| Compound | Case | Method | Remark | Result |
|---|---|---|---|---|
| Ge(001)-2x1:Cl | reaction SiH2(g) + Cl* → SiH2Cl* (insertion in a surface bond) at a surface Ge atom, 2.56 nm² supercell | RPBE//r2SCAN+rVV10 | not checked against measurements; a barrierless path may exist; a lower path may exist; other bonds change too | E_a from the start of the path 0.81 eV; activation energy of the reverse reaction 2.47 eV |
| fluorine-terminated m-ZrO2(-111) with a F surface density of 18.0 nm⁻² | ligand transfer F* + Zn(C2H5)2 → C2H5* + ZnF(C2H5), which hands C2H5 to a top Zr atom (originally bonded to 5 F and 3 O), 1.33 nm² supercell | r2SCAN+rVV10 | this method missed its lab check on barriers; the starting site has a lower form; the surface is metastable, as it has a lower form | intrinsic barrier from the adsorbed state 0.75 eV; ΔE_TS (relative to the separated reactants) 0.16 eV; E_a,rev (from the adsorbed products) 0.26 eV; maximum energy climb along the path through desorption, from any state to a later one 1.59 eV |
| Si0.5Ge0.5(100)-(2×1) slab with every dimer atom bonded to a single Cl | etch step (*Si)GeCl3 + Cl(g) → *Si• + GeCl4(g) (Cl• breaking the last Ge-Si back bond, from the Ge side; once the site has reacted with 2 Cl2), four-coordinate germanium site, initial bond distances 2.17, 2.18 and 2.19 Å to chlorine and 2.53 Å to silicon, 1.22 nm² cell | rev-vdW-DF2//r2SCAN+rVV10 | r2SCAN+rVV10 missed its lab check on barriers; a lower path may exist; includes the strain of a crowded layer; one random arrangement of the alloy; semilocal DFT tends to lower or remove radicals' barriers | intrinsic barrier from the adsorbed state 0.29 eV; E_a,rev (from the adsorbed products) 3.71 eV; maximum energy climb along the path through desorption, from any state to a later one 0.32 eV |
| amorphous HfO2 with 6.7 OH per nm² | reaction O-AlMeCl* + H2O → O-AlCl(OH)* + CH4 (co-reactant's ligand exchange; following O-H* + AlMe2Cl → O-AlMeCl* + CH4; the grafted Al is bonded to one O and one OH of the surface), 1.19 nm² cell | RPBE//r2SCAN+rVV10 | r2SCAN+rVV10 missed its lab check on barriers; one patch of a glass that a learned potential made; the barrier may be largely the molecule's release from another site | barrier height ΔE‡ referenced to the adsorbed reactant state 1.11 eV; ΔE_TS (vs. separated reactants) 0.97 eV; E_a,rev (from adsorbed products) 2.09 eV |
| α-cristobalite SiO2(101) with 4.9 single silanols per nm² | etch step (*O)3SiCl + HCl(g) + H2O(g) → (*O)2SiCl2 + *OH + H2O(g) (HCl breaking the Si-O back bond, with H2O as the proton's relay), 1.63 nm² cell | HSE06-D3(BJ)//r2SCAN+rVV10 | r2SCAN+rVV10 missed its lab check on barriers; a higher saddle may lie on the way; a lower path may exist; a proton is already shared or passed in the adsorbed state | ΔE‡ relative to the adsorbed reactants 2.25 eV |
| amorphous Al2O3 with 7.2 F/nm² | ligand transfer F* + Ga(NMe2)3 → NMe2* + GaF(NMe2)2, which hands NMe2 to a top Al atom (originally bonded to 2 O and 2 F), 1.11 nm² supercell | rev-vdW-DF2//r2SCAN+rVV10 | r2SCAN+rVV10 missed its lab check on barriers; a higher saddle may lie on the way; one patch of a glass that a learned potential made; the surface is metastable, as it has a lower form | intrinsic barrier from the adsorbed state 1.11 eV; ΔE_TS (relative to the separated reactants) -0.79 eV; E_a,rev (from the adsorbed products) 0.18 eV; maximum energy climb along the path through desorption, from any state to a later one 2.14 eV |
| 1 ML H on diamond(111), i.e. one H atom per top-layer C atom | etch step (*C)3CH + NF2(g) → (*C)3C• + NHF2(g) (NF2• taking H), cell area 0.88 nm² | r2SCAN+rVV10 | this method missed its lab check on barriers; a state is metallic, and so sensitive to the k-mesh; semilocal DFT tends to lower or remove radicals' barriers | ΔE‡ relative to the adsorbed reactants 0.88 eV; overall activation barrier including desorption (largest uphill energy difference from any state to a later one) 1.29 eV |
| Si(110) with a monolayer of F (one on each outermost Si atom) | etch step F2(g) → F (on the site's own Si and its neighbour Si) + F (on the site's own Si), with the surface's Si-Si parted (the first reaction of F2 near the Si-Si back bond of (*Si)(*SiF)SiF2; once the site has reacted with 1 F2), cell area 1.25 nm² | RPBE//r2SCAN+rVV10 | r2SCAN+rVV10 missed its lab check on barriers; another bond may react more easily | ΔE‡ relative to the adsorbed reactants 0.10 eV; ΔE_TS vs. isolated reactants 0.19 eV; reverse barrier height 5.95 eV; overall forward barrier (maximum energy rise between any two states in reaction order) 0.19 eV |
| β-Si3N4(0001) (NH2: 6.0/nm², NH: 6.0/nm²) | reaction N-H* + Mg(EtCp)2 → N-Mg(EtCp)* + EtCpH (first ligand exchange), cell area 1.50 nm² | HSE06-D3(BJ)//r2SCAN+rVV10 with a ωB97M-V cluster correction | r2SCAN+rVV10 missed its lab check on barriers | barrier height ΔE‡ referenced to the adsorbed reactant state 1.43 eV; ΔE_TS (vs. separated reactants) 0.55 eV; E_a,rev (from adsorbed products) 0.62 eV |
| adsorbate-free Cu(111) | reaction NH2* → NH* + H* (ligand's decomposition on a metal; following NH3 → NH2* + H), 0.88 nm² supercell | rev-vdW-DF2//r2SCAN+rVV10 | not checked against measurements | activation energy barrier (E_a) 1.43 eV; activation energy of the reverse reaction 0.86 eV |
| otherwise H-saturated Ge(001)(2×1) | reaction SiH3Cl(g) → SiH3* + Cl* (dissociative adsorption; SiH3 goes to the Ge atom and Cl to the Sn atom) at neighbouring atoms of two dimers in one row (bare Ge and bare Sn), 2.56 nm² supercell | HSE06-D3(BJ)//r2SCAN+rVV10 | r2SCAN+rVV10 missed its lab check on barriers | forward reaction barrier from the adsorbed state 0.53 eV; energy of the transition state above the separated reactants -0.07 eV; activation energy of the reverse reaction 1.76 eV; max(E_j − E_i) over all states i and later states j of the reaction path 0.53 eV |